Calculated properties

polar o-phase (Pca21) ZrO2 containing uncompensated O vacancies at a site concentration of 3.12%, (001) film, ε_biaxial = +2%, Zr32O62 per cell, monodomain, long axis ∥ x_1, P (vs. fluorite) along +x_3 by r2SCAN+rVV10 (remark: not checked against measurements) → stiffness matrix element C11 272 GPa, stiffness matrix element C22 346 GPa, stiffness matrix element C33 301 GPa, stiffness matrix element C23 98 GPa, stiffness matrix element C13 72 GPa, stiffness matrix element C12 86 GPa
polar orthorhombic (Pca21) Hf0.5Zr0.5O2 with Ga on 12.5% of the cation sites and Ta on 12.5% of the cation sites, stress-free, one quasi-random Hf12Zr12Ga4Ta4O64 cell, single domain, axis 1 the long one and 3 along the polarization as counted from fluorite by DFT-LDA (remark: not checked against measurements) → stiffness matrix element C11 329 GPa, stiffness matrix element C22 371 GPa, stiffness matrix element C33 381 GPa, stiffness matrix element C23 131 GPa, stiffness matrix element C13 100 GPa, stiffness matrix element C12 124 GPa
wurtzite ZnO with Mg on 50% of the cation sites, (0001) film at +2% biaxial strain, one quasi-random Zn24Mg24O48 cell, single domain by GGA-PBEsol (remark: not checked against measurements) → stiffness matrix element C11 188 GPa, stiffness matrix element C12 103 GPa, stiffness matrix element C13 99 GPa, stiffness matrix element C33 123 GPa, stiffness matrix element C44 50 GPa
lanthanum-doped HfO2 in the polar Pca2_1 phase, La on 6.25% of cation sites with compensating V_O on 1.56% of O sites, (001) film, -3% biaxial strain, Hf30La2O63 SQS cell, single domain, axis 1 = long axis, axis 3 ∥ P (fluorite reference) by r2SCAN+rVV10 (remark: not checked against measurements) → stiffness matrix element C11 441 GPa, stiffness matrix element C22 367 GPa, stiffness matrix element C33 408 GPa, stiffness matrix element C23 163 GPa, stiffness matrix element C13 158 GPa, stiffness matrix element C12 194 GPa